| Compound | Space group | Theory | Intrinsic charge-carrier density (ni, 900 K) [cm⁻³] |
|---|---|---|---|
| Au₂SrO₄ | I4₁/a | r²SCAN+SOC | 1.1e+16 |